1. ZrCuGe [I4/mmm], in the unit cell of CuTiGe: PBEsol (remark: doubtful) direction-averaged Drude plasma frequency 4.372 eV, unscreened plasma energy in the basal plane 4.503 eV, ω_p ∥ c 4.097 eV, ρλ along the c-axis 18.34 10⁻¹⁶ Ω m²